Calculated properties

Within r²SCAN, K$_{2}$Pt$_{3}$SnSe$_{6}$ in #164 is found to have a ΔE$_{f}$ of -0.8 eV per atom.
Within r2SCAN+rVV10, TaRu$_{2}$ in #62 is found to have a bulk modulus of 288 GPa.